{"compound": "Sc4Pd5In", "space_group": "P4/mmm", "method": "GGA-PBEsol", "theoretical bandgap energy [eV]": 0.00}
{"compound": "monoclinic BiLaKCsTe4", "space_group": "P2/m", "method": "GGA-PBEsol", "theoretical bandgap energy [eV]": 1.32}
{"compound": "hexagonal Hf2MgB6", "space_group": "P6/mmm", "method": "HSE06 hybrid DFT", "theoretical bandgap energy [eV]": 0.00}
{"compound": "ZnGeP2", "space_group": "Pmn21", "method": "HSE06 hybrid DFT", "theoretical bandgap energy [eV]": 0.63, "measured": "ZnGeP2 (chalcopyrite, I-42d): band gap 2.2 eV (0 K, direct)"}
{"compound": "cubic ordered HfZrMo0.75W0.25Ir", "space_group": "P-43m", "system": "-1.5% biaxial strain in the (001) plane", "method": "HSE06 hybrid DFT", "theoretical bandgap energy [eV]": 0.00}
{"compound": "monoclinic Y2Co2CSn2", "space_group": "C2/m", "method": "GGA-PBEsol", "theoretical bandgap energy [eV]": 0.00}
{"compound": "monoclinic Sc3LaAs4Se4", "space_group": "Pm", "system": "+2.25% biaxial strain in the (010) plane", "method": "GGA-PBEsol", "theoretical bandgap energy [eV]": 0.00}
{"compound": "triclinic VTaSe5", "space_group": "P-1", "method": "AM05", "theoretical bandgap energy [eV]": 0.00}
{"compound": "orthorhombic Ni2CoFe4", "space_group": "Fmm2", "system": "+3% biaxial strain in the (001) plane, other dimensions held", "method": "HSE06 hybrid DFT", "theoretical bandgap energy [eV]": 0.00}
{"compound": "rhombohedral In4CuSb4S", "space_group": "R3m", "method": "r2SCAN meta-GGA", "theoretical bandgap energy [eV]": 0.00}
{"compound": "hexagonal germanium(II) selenide", "space_group": "P63/mmc", "system": "-1.2% biaxial strain in the (10-10) plane", "method": "HSE06 hybrid DFT", "theoretical bandgap energy [eV]": 0.00, "measured": "unstrained GeSe (orthorhombic distorted rocksalt, Pnma): band gap 1.1 eV"}
{"compound": "rhombohedral Sc4ZnAs4S", "space_group": "R3m", "system": "-1% uniaxial strain along [11-20]", "method": "HSE06 hybrid DFT", "theoretical bandgap energy [eV]": 1.93}
{"compound": "triclinic C34H44", "space_group": "P-1", "system": "at 0.5 GPa", "method": "HSE06+D3", "theoretical bandgap energy [eV]": 2.15}
{"compound": "NaAu3ZrTe4", "space_group": "Ima2", "method": "WC", "remark": "doubtful: the gap is so narrow that the bands may be crossed or inverted", "theoretical bandgap energy [eV]": 0.06}
{"compound": "triclinic TeSe3O", "space_group": "P1", "system": "at 4 GPa", "method": "RS-DDH", "theoretical bandgap energy [eV]": 1.01}
{"compound": "triclinic CH3F2NOS", "space_group": "P-1", "method": "HSE06+D3(BJ)", "theoretical bandgap energy [eV]": 6.72}
{"compound": "monoclinic ordered SnTe0.125S0.875", "space_group": "Cm", "method": "rev-vdW-DF2", "theoretical bandgap energy [eV]": 0.64}
{"compound": "chalcopyrite zinc tin diarsenide", "system": "+0.8% uniaxial strain along [110]", "method": "rSCAN", "theoretical bandgap energy [eV]": 0.26, "measured": "unstrained ZnSnAs2 (I-42d): band gap 0.7 eV"}
{"compound": "trigonal Zn2Rh3Sb", "space_group": "P-3m1", "method": "HSE06 hybrid DFT", "theoretical bandgap energy [eV]": 0.00}
{"compound": "A15 Nb3Sn", "space_group": "Pm-3n", "system": "+2.4% uniaxial strain along [001]", "method": "r²SCAN+SOC", "theoretical bandgap energy [eV]": 0.00, "measured": "unstrained Nb3Sn (A15, Pm-3n): band gap 0 eV (a metal, no gap)"}
{"compound": "tetragonal NiRuTi2P2", "space_group": "I-42d", "method": "PBEsol+DMFT", "theoretical bandgap energy [eV]": 0.44}
{"compound": "tetragonal Ag6GeSO8", "space_group": "I41/amd", "system": "+1% biaxial strain in the (001) plane, other dimensions held", "method": "MS-PBEl", "theoretical bandgap energy [eV]": 0.00}
{"compound": "monoclinic MnMg2Cl6", "space_group": "C2/m", "system": "spins alternating (001) planes", "method": "B3PW91", "theoretical bandgap energy [eV]": 4.94}
{"compound": "orthorhombic Zn3SSeTe", "space_group": "Imm2", "system": "+3% uniaxial strain along [010], other dimensions held", "method": "r2SCAN meta-GGA", "theoretical bandgap energy [eV]": 1.43}